First-principles data

Compound	Space group	System	Method	Remark	Result
Si(100)-(2×1), with one NH2 and one H on each dimer, and every NH2 on the same side of the row	-	band of the skeletal bend at N bonded to two C and Hf (mixed with the skeletal bend at Hf bonded to five N; 3 modes per cell) at the reacting site after the step N-H* + Hf(NEtMe)4 → N-Hf(NEtMe)3* + HNEtMe, 1.2 nm² cell	rev-vdW-DF2	the product may have lower forms	harmonic wavenumber (intensity-weighted mean) 416 cm-1
hydroxyl-terminated α-Al2O3(0001), 15.3 bridging OH per nm²	-	reaction O-H* + Ir(acac)3 → O-Ir(acac)2* + Hacac (first ligand exchange), lateral cell area of 1.37 nm²	RPBE//r2SCAN+rVV10	not checked against measurements; a structure isn't fully relaxed	reaction energy (from the separated reactants to the separated products, at the best site found) 1.78 eV
Ga2O3 in the amorphous phase	-	O atom (bonded to 2 Ga; 3.96 Å from the defect) at interstitial H (charge +1; as a hydroxyl; nearest metals Ga at 2.5 Å, Ga at 2.5 Å, Ga at 2.8 Å, Ga at 2.9 Å and Ga at 3.2 Å)	r2SCAN	not checked against measurements; a learned potential made the glass; includes a lasting rearrangement of the glass; without the cell's charged background, about 0.2 eV higher per unit of positive charge; with the core hole its sign may differ	initial-state O 1s binding-energy shift (relative to its element's mean in the defect-free film) 0.17 eV; initial-state O 1s binding-energy shift (relative to the same atom without the defect) -0.09 eV
Ta3N5	Cmcm	Pt on Ta's site, on the 8f site with 6 N neighbours at a mean 2.09 Å, with chemical potentials relative to the elements of -0.46 eV for Pt and -1.68 eV for Ta	r2SCAN with HSE06 band edges	not checked against measurements	formation energy with Fermi level at valence band top (charge +3) 3.48 eV; formation energy with Fermi level at valence band top (charge +2) 4.89 eV; formation energy with Fermi level at valence band top (charge +1) 6.30 eV; formation energy with Fermi level at valence band top (charge 0) 6.64 eV; formation energy with Fermi level at valence band top (charge -1) 7.21 eV; formation energy with Fermi level at valence band top (charge -2) 9.64 eV
Ge dangling bond backed by two Si and one Ge near the interface of SiO2 on relaxed Si0.5Ge0.5(001)	-	1.4 Å into the Si0.5Ge0.5 from interface 1, total charge 0, reaction: Ge• + H2O → Ge-OH + H	HISS	one path at one site in one model; the released atom ends up bonded, not free; not checked against measurements	energy of the initial state relative to the neutral dangling bond alone and H2O in the gas 0.12 eV; energy of the transition state relative to the neutral dangling bond alone and H2O in the gas 1.92 eV; energy of the final state relative to the neutral dangling bond alone and H2O in the gas 0.92 eV
bare Ru(0001) surface	-	band of the antisymmetric Ru-O stretch of O bonded to three Ru (2 modes per cell) at the reacting site after the step OMe* → O* + CH3* (earlier: OMe is adsorbed alone), A_cell = 1.0 nm²	rev-vdW-DF2	such values missed their lab check in r2SCAN+rVV10; the product may have lower forms	harmonic wavenumber (intensity-weighted mean) 411 cm-1
Pca2_1 HfO2:(Y,Ti) with 12.5% Y and 6.25% Ti on the cation sublattice and 3.12% charge-compensating V_O on the O sublattice	-	unstressed, one Hf26Y4Ti2O62 SQS, uniform polarization inversion, SA-type oxygen displacement across the cation planes, Pbcm structure on the path	r2SCAN+rVV10	this method missed its lab check; the polar phase is strongly distorted; real films switch at far lower fields	intrinsic coercive field from the path's steepest slope (forward) 16.7 MV/cm; intrinsic coercive field from the path's steepest slope (backward) 26.7 MV/cm
α-cristobalite SiO2(101) with 4.9 single silanols per nm²	-	band of the antisymmetric C-H stretch of CH3 bonded to N (the lower in wavenumber of 2 such; 7 modes per cell) at the reacting site after the step O-H* + Mo(NMe2)4 → O-Mo(NMe2)3* + HNMe2, 1.6 nm² cell	PBEsol	the product may have lower forms	mean length of the stretching bonds 1.109 Å
a (100) superlattice of anatase TiO2 and SiO2	-	3 and 1 cation planes in turn, stress-free, space group Pmma, the ideal anatase cell's axes, single domain at 0 K and fixed strain	r2SCAN+rVV10 with PBEsol's Born charges and ε∞	this method missed its lab check	mean static permittivity 31.3; static permittivity normal to the layers 30.6; static permittivity along a 30.6; static permittivity along b 43.1; static permittivity along c 20.1
4H-SiC	P63mc	B on Si's site next to vanadium (V, which isn't a vacancy) on Si's site, in its lowest form at each charge	HSE06	not checked against measurements	lowest principal value of the elastic dipole (positive if it expands the crystal) (charge -1, Fermi level at the valence band top) -5.6 eV; middle principal value of the elastic dipole (positive if it expands the crystal) (charge -1, Fermi level at the valence band top) -4.1 eV; highest principal value of the elastic dipole (positive if it expands the crystal) (charge -1, Fermi level at the valence band top) -2.3 eV
reaction Si3H8* + F* → SiH3SiH2SiH2* + HF* on Si-terminated PtSi(011) (axes b < a < c) precovered with 5.1 F per nm²	-	lateral cell area: 1.58 nm²	harmonic transition-state theory on optB88-vdW//rev-vdW-DF2	the same calculation in rev-vdW-DF2 missed its lab check on clean surfaces' barriers	log10 of the backward rate constant in s⁻¹ (300 °C, per site at unit coverages) 0.4
MoF5 on Mo(110) with 10.7 preadsorbed Si atoms per nm²	-	lateral cell area: 1.12 nm²	optB88-vdW//rev-vdW-DF2	the same calculation in rev-vdW-DF2 missed its lab check on clean surfaces; a ligand has nearly left the adsorbed molecule	adsorption energy (negative if bound) -2.55 eV
shorted parallel-plate capacitor made of (0001)-oriented WZ Al0.67Sc0.33N and (111)-oriented, titanium-terminated TiN electrodes	-	8 cation planes thick, ordered alloy with zigzag chains of the rarer cation, rock-salt TiN strained to fit the film, abrupt single-domain model, with Ru in place of the metal of the electrode's first plane at its top interface, polarized toward the top interface, planes counted from the interface that the polarization points away from	r2SCAN+rVV10	not checked against measurements; the electrode is strained by up to 5.6%	out-of-plane polar cation-anion offset in cation plane 7 0.55 Å; out-of-plane polar cation-anion offset in cation plane 8 0.57 Å
the reaction MoOCl4* → MoCl4* + O* on Si-terminated tetragonal MoSi2(112) precovered with 6.5 CH3 per nm²	-	1.24 nm² cell	rev-vdW-DF2	this method missed its lab check on clean surfaces' barriers; the layer has a lower arrangement that the search missed; the saddle has no imaginary mode on a rigid slab; the surface itself rearranges; the layer rearranges into a higher form than its reference, and a lower one may exist; may include a further rebuilding of the surface; the clean surface's value is doubtful	energy of the transition state less that on the clean surface, both relative to the gas 2.72 eV
S diffusion along the coincidence interface of Cu(111) with O-terminated α-quartz SiO2(0001)	-	matched at 4:1 surface cells, rotated by 0°, SiO2 strained by 2.8% and 2.8%	r2SCAN	this method missed its lab check; an idealized interface	migration barrier of the pair of substitutional S and a vacancy on Cu sites (along [-101]) 1.13 eV; migration barrier of the pair of substitutional S and a vacancy on Cu sites (along [1-21]) 1.13 eV
exchange reaction Zr(CH3)2F2(g) + Al(CH3)3(g) → Zr(CH3)3F(g) + Al(CH3)2F(g)	-	-	r2SCAN-D4//ωB97X-D3(BJ)	not checked against measurements	reaction enthalpy at 298 K 34.2 kJ/mol
SiH3SiHSiH3 adsorbate on the Si-terminated (011) surface of IrSi (axis setting b < a < c) precovered with 7.6 Si atoms per nm²	-	lateral cell area: 1.57 nm²	RPBE//rev-vdW-DF2	the same calculation in rev-vdW-DF2 missed its lab check on clean surfaces	formation energy (against SiH4(g) and H2(g)) -0.02 eV
TaSi2	P6222	free-standing 1.2 nm thick (10-10) film, 17 atomic layers, both faces Si-terminated and cut 0.66 Å above the next Si layer, 300 K, current along [0001]	PBEsol + non-self-consistent spin-orbit coupling on rescaled r2SCAN geometries	not checked against measurements	ballistic conductance per width 5.22 G₀/nm; ballistic conductance per cross-sectional area 0.339 ×10¹⁵ S/m²; ratio to the bulk's ballistic conductance per area 1.01; ratio to the bulk's conductivity (at the same constant relaxation time) 0.342
bare Pt(111)	-	ordered monolayer of the carboxylic acid C13H26O2 (R-COOH → RCOO* + ½ H2, R = dodecyl), 5 molecules per nm², 1 per cell	r2SCAN+rVV10 on rev-vdW-DF2 geometries	not checked against measurements	reaction energy per molecule (from the uncoated surface and the gas, negative if favourable) -1.33 eV; work function of the uncoated surface 5.84 eV
solid Ga2(C5H10N)2(Me)4 (C5H10N has SMILES [NH-]C1CCCC1)	-	molecular crystal, space group P21, hypothetical packing copied from the Al analogue	rev-vdW-DF2	-	mean Ga-C bond length 1.983 Å; mean Ga-N bond length 2.034 Å; shortest intermolecular C-H contact 2.59 Å; shortest intermolecular H-H contact 2.16 Å; shortest intermolecular N-C contact 3.62 Å
InGaZnO4	P2/m	Li on Zn's site next to Zn on Ga's site, Ga and Zn ordered in rows, charge -1, spin 1/2, about C1 symmetry, nucleus: Zn with 5 O at 1.98 to 2.24 Å, part of the defect, 2.01 Å from the atom with the most spin	DD-PBE0 on HSE06 geometries	the isotropic part lacks core polarization	isotropic ⁶⁷Zn hyperfine coupling a -15.1 MHz; axial ⁶⁷Zn hyperfine coupling b (A∥ = a + 2b) -0.63 MHz
zinc-blende gallium(III) arsenide	F-43m	vacancy–beryllium complex (VAs–BeGa), charge +1, spin 1/2, about Cs symmetry, nucleus: As with 4 Ga at 2.45 to 2.47 Å, 2.46 Å from the atom with the most spin, mean of 2 alike	HSE06	this charge is never the stable one; the isotropic part lacks core polarization; in a test radical the isotropic part was over 25% off the all-electron value	isotropic ⁷⁵As hyperfine coupling a 31.5 MHz; axial ⁷⁵As hyperfine coupling b (A∥ = a + 2b) 12.6 MHz
reaction of the OH⁻ anion with InCl2(H2O)–NHIn(OH)2(H2O) (model compound for InN) that cleaves the In–N linkage in water	-	3 extra explicit H2O, [etchant] = 1 M, hydrolysis pathway	ωB97M-V/SMD//B3LYP-D4	this method missed its lab check; the metal has fewer neighbors than in many solids, so may react far more easily than its film; the metal may hold too few waters; ωB97M-V's barriers on metals are below measured ones; forms with a further bridge, which can be much lower, were left out	Gibbs energy barrier at 25 °C (largest rise from the reactants or any minimum reached first) 58.0 kJ/mol; log10 of the Eyring rate per bond in s⁻¹ (25 °C, 1 mol/L of etchant) 2.6
interstitial hydrogen near the interfaces of SiO2 with the two polar faces of GaN	-	1.8 Å into the amorphous SiO2 from interface 1, the Ga face, (0001), of GaN against SiO2, bonded to 1 O at charge +1, bonded to 1 Ga at charge -1	TASK	one site in one model; shallow levels aren't counted	stable charge with the Fermi level at the VBM of GaN 1 e; stable charge with the Fermi level at the CBM of GaN -1 e
aqueous cleavage of the Si-Sb bond of SiF3-SbH2 (a cluster model of antimony-doped silicon) by HF	-	3 additional explicit H₂O, etchant at 1 mol L⁻¹, associative reaction path	PBE0-D3(BJ)/SMD//B3LYP-D4	this method missed its lab check	Gibbs energy of the reactant complex relative to the separated reactants (25 °C) 32.7 kJ/mol; Gibbs energy of the first transition state relative to the separated reactants (Si-F forms and H transfer, 25 °C) 37.0 kJ/mol; Gibbs energy of the first intermediate relative to the separated reactants (adduct, 25 °C) 11.7 kJ/mol; Gibbs energy of the second transition state relative to the separated reactants (Si-O forms, 25 °C) 56.6 kJ/mol; Gibbs energy of the second intermediate relative to the separated reactants (adduct, 25 °C) 47.4 kJ/mol; Gibbs energy of the third transition state relative to the separated reactants (Si-Sb breaks and 2 H transfers, 25 °C) 66.6 kJ/mol
pristine Cu(111)	-	C atom (bonded to 2 H and 2 C; one of 2 alike) of intact adsorbed 3-hexyne, θ = 0.67 nm⁻²	PBEsol ΔSCF on r2SCAN+rVV10 geometries	not checked against measurements	core-level C 1s binding-energy shift (relative to C bonded to 2 H and 2 C in gaseous hexyne, after adding the adsorbate-free surface's work function) -1.72 eV
monoclinic hafnium dioxide	P21/c	hydrogen–strontium complex (H_{i}–Sr_{Hf}), charge 0, spin 1/2, about C1 symmetry, nucleus: Sr with 7 O at 2.30 to 2.49 Å and 1 H at 2.75 Å, part of the defect, 2.36 Å from the atom with the most spin	r2SCAN on HSE06 geometries	this charge is never the stable one	net spin on the atom (in its Voronoi cell) 0.018 electrons
zinc-blende GaP	F-43m	N on P's site next to Si on Ga's site, charge -1, atom: Ga with 1 N at 1.95 Å and 3 P at 2.35 to 2.42 Å, 2.0 Å from the defect	r2SCAN ΔSCF	such values missed their lab check, which had only other elements; one k-point can split like atoms by about 0.3 eV	core-level Ga 2p binding-energy shift (relative to the perfect crystal) -0.22 eV; initial-state part of the Ga 2p shift (relative to the perfect crystal) -0.36 eV; final-state (screening) part of the Ga 2p shift (relative to the perfect crystal) 0.14 eV
SiH3SiH2SiH2(ads) on TiSi2(111) (C54 phase, Si-terminated, precovered with N(CH3)2 at 3.7 × 10¹⁴ cm⁻²)	-	lateral cell area: 1.36 nm²	rev-vdW-DF2	this method missed its lab check on clean surfaces; the layer rearranges into a higher form than its reference, and a lower one may exist; an adsorbed state may be short-lived	formation energy (against SiH4(g) and H2(g)) 0.03 eV; change in adsorption energy from the clean surface (positive if weaker) 0.82 eV
regular Al–O bond, near-interface, Al2O3 on Si(001)	-	1.8 Å into the amorphous Al2O3 from interface 1, the upper (001) face of Si against Al2O3, total charge 0, reaction: Al-O + H2O → Al-OH + H-O	HISS	one path at one site in one model; an end point may not be fully relaxed; the path dips below its start; not checked against measurements	reaction energy (final less initial state) -0.57 eV
diamond-cubic germanium	Fd-3m	silicon–vacancy pair (VGe–SiGe), spin-polarized, total moment 0 μB at charge state 0 and 1 μB at charge state -1, not the lowest-energy structure but a metastable one at charge state -1	HSE06	the spin is unsure; the pair isn't bound at some charges; depends on the cell's size; such values missed their lab check	emission width at 0 K (electron capture at charge 0) 0.03 eV; emission width at 0 K (hole capture at charge -1) 0.04 eV
CuBr(110)	-	reaction Cu* + Br* + 2 PMe3(g) → Cu vacancy + CuBr(PMe3)2(g) at a top Cu atom (originally bonded to 3 Br), A = 1.78 nm² per surface cell	RPBE//r2SCAN+rVV10	not checked against measurements; the whole slab distorted, so it may not be the real surface	overall reaction energy per atom removed -0.99 eV